crystal; space group; system; theory; remark; result
Ta2NbFe8Ga; P3m1; neutral Ta vacancy (next to 12 Fe, 1 Ga and 3 Nb), 36-atom cell; DFT (PBEsol); doubtful; "electronic DOS in a window of about ±0.4 eV centered on the Fermi energy 1.096 states/eV per atom; spin polarization near the Fermi level -2.66 %; largest on-site spin moment 1.565 μ_B"
Ba2PtPdGa6; R-3m; -; r2SCAN+SOC; -; electronic DOS in a window of about ±0.4 eV centered on the Fermi energy 0.262 states/eV per atom
Mo2C; P-31m; -; HSE06 hybrid DFT; -; electronic DOS in a window of about ±0.4 eV centered on the Fermi energy 0.497 states/eV per atom
Ta2Ru; P-3m1; -; BEEF-vdW; -; electronic DOS in a window of about ±0.4 eV centered on the Fermi energy 0.545 states/eV per atom
Ta4AlC3 MAX phase; -; substitutional La on the Ta site (LaTa) (6-fold site), La doping level: 4.17%; optB88-vdW; -; electronic DOS in a window of about ±0.4 eV centered on the Fermi energy 0.269 states/eV per atom
Ti2NbRu6Al3; P-3m1; -; BEEF-vdW; -; electronic DOS in a window of about ±0.4 eV centered on the Fermi energy 0.722 states/eV per atom
Ti4C3S; P63/mmc; substitutional N on the C site (NC) (site 2 of 2), N doping level: 16.7%; r2SCAN+D3(BJ); -; electronic DOS in a window of about ±0.4 eV centered on the Fermi energy 0.345 states/eV per atom
V2N; P42/mnm; -; HSE06 hybrid DFT; -; electronic DOS in a window of about ±0.4 eV centered on the Fermi energy 0.583 states/eV per atom
A15 Nb3Al; Pm-3n; substitutional Li on the Al site (LiAl), Li doping level: 6.25%; r2SCAN meta-GGA; -; electronic DOS in a window of about ±0.4 eV centered on the Fermi energy 1.188 states/eV per atom
211 MAX phase Ta2AlC; -; -; DFT-LDA; -; electronic DOS in a window of about ±0.4 eV centered on the Fermi energy 0.310 states/eV per atom
La3Y5S8; R-3m; neutral H in an interstitial position (H_i), 32-atom simulation cell; HSEsol; -; electronic DOS in a window of about ±0.4 eV centered on the Fermi energy 0.390 states/eV per atom
WTi2Si2C5; R3m; neutral Si-on-W antisite, 40-atom cell; HSE06 hybrid DFT; doubtful: the average over energy may be far from the value at the Fermi level itself, and can even change the other way; electronic DOS in a window of about ±0.4 eV centered on the Fermi energy 0.154 states/eV per atom
Heusler Co2FeSi; -; substitutional Li on the Si site (LiSi), 1/8 substitution; r2SCAN meta-GGA; -; "electronic DOS in a window of about ±0.4 eV centered on the Fermi energy 0.181 states/eV per atom; spin polarization near the Fermi level 71.68 %; net μ_spin per cell 45 μ_B; largest on-site spin moment 3.056 μ_B"
TaPd6Al; P4/mmm; neutral antisite Ta on the Al sublattice (TaAl), 32-atom simulation cell; LAK; -; electronic DOS in a window of about ±0.4 eV centered on the Fermi energy 0.465 states/eV per atom
TaSe2; P-6m2; substitutional Re on the Ta site (ReTa) (site 3 of 3), 1/12 substitution; BEEF-vdW; -; electronic DOS in a window of about ±0.4 eV centered on the Fermi energy 0.618 states/eV per atom
Ca5SbP2; I4/mcm; neutral Ca vacancy (3-fold site), 32-atom cell; DFT-LDA; -; electronic DOS in a window of about ±0.4 eV centered on the Fermi energy 0.232 states/eV per atom